First-principles data

- NaLa2FeO6 (R-3), neutral Fe antisite on the La site, 30-atom cell, μi = μi(pure element): HSE06 hybrid DFT (remark: doubtful: it includes the strain energy of another functional's geometry) formation energy E_f 6.09 eV
- In2BPAs2 (Imm2), neutral As antisite on the P site, 30-atom cell, μi = μi(pure element): HSE06 hybrid DFT (remark: doubtful: it includes the strain energy of another functional's geometry) formation energy E_f -0.04 eV